First-principles data

| Compound | Space group | System | Theory | Remark | Result |
|---|---|---|---|---|---|
| W2S3Te | Pmn21 | Br substituting for Te, 1 in 4 | PBE+D3(BJ) | - | substitutional energy 0.54 eV |
| CaCo2S4 | Fd-3m | - | LDA | - | atomic volume 17.3 Å^3/atom |
| B2 FeCo | - | Pd_Co defect, 25% Pd-doped | PBE | - | lattice parameter along the a axis 2.902 Å; doped-site bond distance d_avg, averaged over the 8 nearest neighbours 2.513 Å; relative variation of the volume per atom 6.468 % |
| monoclinic Ga5InTe5Se | Cm, no. 8 | 2D sheet, 1L | HSE06@PBE | doubtful | electron affinity χ 3.57 eV |
| hexagonal SnC | P63mc, no. 186 | - | RPBE | - | theoretical maximum gap around the Fermi energy 1.042 eV; theoretical HOMO-LUMO gap 1.042 eV |
| Cd2AsBr | P3m1 | (11-20) surface, 9.0 Å film | PBE+D3 | - | electron affinity χ 4.29 eV |
| SnGe2SeTe2 | P3m1 | neutral Se vacancy, 24-atom cell | rVV10 | - | theoretical HOMO-LUMO gap 0.000 eV |
| monoclinic ReVSi4 | C2/m, no. 12 | (100) slab, d_slab = 15.4 Å | PBE | - | workfunction 4.48 eV |